Simulation summary

## Li3Mg2CdBi3 (space group Imm2), gap: HSE06, wavelength: 346, period: 100, width: 30, height: 150
r²SCAN+rVV10 with the gap of HSE06, with independent particles results
film RI at 346 nm: 3.97
extinction coefficient k of the film at 346 nm: 2.68